AsTe2 [P21/c], temperature: 300; Boltzmann equation in r2SCAN+rVV10; lattice thermal conductivity (κxx + κyy + κzz)/3 at 300 K (r2SCAN, BTE) 0.86 W m-1 K-1; lattice thermal conductivity along the least conductive direction at 300 K (BTE, r2SCAN) 0.50 W m-1 K-1; lattice thermal conductivity anisotropy ratio κ_max/κ_min at 300 K (BTE, r2SCAN) 2.24; average phonon linewidth-to-frequency ratio at 300 K from the Boltzmann transport equation with r2SCAN 2.06 %; off-diagonal share of the lattice thermal conductivity at 300 K from r2SCAN Boltzmann transport 13.37 %
tetragonal Ba2SiSb4 [I-42d], temperature: 300; Boltzmann equation in r2SCAN; lattice thermal conductivity (κxx + κyy + κzz)/3 at 300 K (r2SCAN, BTE) 0.54 W m-1 K-1; lattice thermal conductivity along the least conductive direction at 300 K (BTE, r2SCAN) 0.54 W m-1 K-1; lattice thermal conductivity anisotropy ratio κ_max/κ_min at 300 K (BTE, r2SCAN) 1.03; average phonon linewidth-to-frequency ratio at 300 K from the Boltzmann transport equation with r2SCAN 3.38 %; off-diagonal share of the lattice thermal conductivity at 300 K from r2SCAN Boltzmann transport 24.59 %